KCa₃SbO₆ (space group R3̄c, #167)
functional: r2SCAN
heat of formation: -2.5 eV per atom

Sr₂MgAu₂ (space group Immm, #71)
functional: r2SCAN
plasma frequency ωp: 4.45 eV
rms Fermi velocity ⟨v_F²⟩^(1/2): 6.90 ×10⁵ m/s
λ × ρ0: 18.1 ×10⁻¹⁶ Ω m²
lowest plasma frequency ωp: 3.83 eV
ħω_p (max): 4.82 eV
ρλ product along the best axis: 16.5 ×10⁻¹⁶ Ω m²

Zr6PdIn (space group I4/mmm)
functional: r2SCAN
cell volume per atom: 22 A^3/atom

V2Co3B2 (space group Cmmm)
functional: r2SCAN
average net Bader charge per V atom: 1.22 e
average net Bader charge per Co atom: -0.20 e
average net Bader charge per B atom: -0.91 e